DFT results

Q: What does harmonic transition-state theory on rev-vdW-DF2 give for the loss of one H atom from adsorbed BH3 to the Co(0001) surface, leaving BH2* and H* (remark: this method missed its lab check on barriers)?
A: The log10 of the forward rate constant in s⁻¹ (200 °C) is 10.7, the log10 of the forward rate constant in s⁻¹ (300 °C) is 11.3, the log10 of the forward rate constant in s⁻¹ (400 °C) is 11.7, the log10 of the backward rate constant in s⁻¹ (300 °C, per site at unit coverages) is 10.7 and the log10 of the reaction probability per collision from the gas (300 °C) is 0.0.